DFT results

At the HSE06 level, the carbon vacancy (V_{C}) in 4H-silicon carbide in #186 (4H polytype, charge -1, spin 1/2, on the quasi-cubic site of C, about Cs symmetry, nucleus: C with 4 Si at 1.86 to 1.89 Å, 1.88 Å from the atom with the most spin, mean of 2 alike) shows a ¹³C hyperfine A-tensor eigenvalue closest to zero of 4.08 MHz, an intermediate-magnitude principal value of the ¹³C hyperfine tensor of 4.34 MHz, a principal ¹³C hyperfine coupling constant of largest magnitude of 9.46 MHz and a core-polarization contribution to the ¹³C isotropic hyperfine coupling constant of -1.20 MHz.